r2SCAN+rVV10 predicts that Cs<sub>2</sub>CoCrO<sub>4</sub> (I-4) has a theoretical smallest direct gap of 0.42 eV.
r2SCANh predicts that KInTe2 (I4/mcm) has a theoretical smallest direct gap of 2.12 eV and a ρ of 4.84 g/cm3.